Calculated properties

According to HSE06, V_Cd in ordered Mg0.5Cd0.5Te (Pmn21) (remark: further charges may be stable) has a (0/2+) CTL above the VBM of 0.52 eV, a (0/2+) CTL below the CBM of 1.83 eV, a (-/0) CTL above the VBM of 0.77 eV, a (-/0) CTL below the CBM of 1.58 eV, a (2-/-) CTL above the VBM of 0.80 eV and a (2-/-) CTL below the CBM of 1.55 eV. According to HSE06, H_i in tungstenite (tungsten disulfide) (P63/mmc) has a (0/+) CTL above the VBM of 1.08 eV, a (0/+) CTL below the CBM of 0.50 eV, a (-/0) CTL above the VBM of 1.27 eV and a (-/0) CTL below the CBM of 0.32 eV. According to PBE0, a H_i-C_O pair in beta-gallium(III) oxide (remark: C_O–H_i(+5) may not be converged; the host may rearrange around C_O–H_i(+5)) has a (3+/5+) CTL above the VBM of 1.93 eV. According to HSE06, Al_Hf in Hf3GeO8 (P-43m) has a (-/+) CTL above the VBM of 1.35 eV and a (-/+) CTL below the CBM of 4.75 eV.